| Crystal | Space group | System | Theory | Result |
|---|---|---|---|---|
| Co2NiAl | C2/m | - | DFT-PBEsol | volume 11 Å³ per atom |
| Ga2Al2N3P | P3m1 | - | DFT-PBE | lattice constant a 3.319 Å; lattice constant c 11.05 Å; density 4.196 g/cm³; mean distance to the nearest neighbour 1.999 Å |
| NaCuAs | P63/mmc | - | SevenNet-l3i5 (machine-learned potential) | energy of formation -0.2 eV per atom |
| h-BN | P63/mmc | under biaxial strain of +2.4% in the (0001) plane | rev-vdW-DF2 | energy relative to the unstrained cell 32.24 meV/atom; mean in-plane stress, positive in tension 23.04 GPa |